DFT results

According to hybrid DFT (HSE06), In on As's site near the interface of Al2O3 on In-terminated InAs(001) (5.1 Å into the InAs from interface 1, the upper cation-terminated (001) face of InAs against Al2O3, at a site bonded to 4 In) (remark: one site in one model; shallow levels aren't counted; a stable charge may be missing) has a lowest-energy charge state over the entire InAs bandgap of -1 e.